We ran r2SCAN meta-GGA on the (100) surface of Ti2ZnAl3 in Cmmm (5.8 Å film) and found that its average nearest-neighbor distance is 2.723 Å, its separation of the film's two opposite outermost atomic planes is 3.966 Å and its minimum interatomic distance is 2.704 Å.

We ran r2SCAN meta-GGA on Y5Ir4Ni (101) in P4/mmm (9.8-Å-thick slab) and found that its average nearest-neighbor distance is 2.746 Å, its separation of the film's two opposite outermost atomic planes is 9.117 Å and its minimum interatomic distance is 2.500 Å.

When Mg4Pt2PdAg (11-20) in R-3m (9.0-Å-thick slab) is calculated with r2SCAN meta-GGA, the average nearest-neighbor distance is 2.684 Å, the separation of the film's two opposite outermost atomic planes is 7.093 Å and the minimum interatomic distance is 2.611 Å.

When FeCoPd4 (110) in P4/mmm (7.6-Å-thick slab) is calculated with r2SCAN meta-GGA, the average nearest-neighbor distance is 2.556 Å, the separation of the film's two opposite outermost atomic planes is 5.848 Å and the minimum interatomic distance is 2.510 Å.

We ran DFT (PBEsol) on a (10-11) film of VB2 (about 8 Å thick, with Ta for the outermost V) and found that its average nearest-neighbor distance is 1.877 Å, its distance between the outermost atomic planes is 6.670 Å and its substituent–host nearest-neighbor distance in the film is 2.252 Å.

When Pd8AgZn2 (100) in C2/m (13.1-Å-thick slab) is calculated with r2SCAN meta-GGA, the average nearest-neighbor distance is 2.611 Å, the separation of the film's two opposite outermost atomic planes is 11.95 Å and the minimum interatomic distance is 2.496 Å.

We ran r2SCAN meta-GGA on the (110) surface of Zr5RhZn4 in P4/mmm (7.0 Å film) and found that its average nearest-neighbor distance is 2.806 Å, its separation of the film's two opposite outermost atomic planes is 4.879 Å and its minimum interatomic distance is 2.656 Å.

When the (101) surface of Sc4Zn in I4/mmm (9.6 Å film) is calculated with r2SCAN meta-GGA, the average nearest-neighbor distance is 2.920 Å, the separation of the film's two opposite outermost atomic planes is 8.652 Å and the minimum interatomic distance is 2.825 Å.